First-principles data

## CsKPdH4 in I-4m2, (100) surface, 9.1 Å film
HISS+SOC results
calculated direct band gap: 4.251 eV

## ZnHg<sub>2</sub>Te<sub>3</sub> in P3m1, (11-20) slab, 6.7 Å film
HSE12s results
calculated direct band gap: 1.738 eV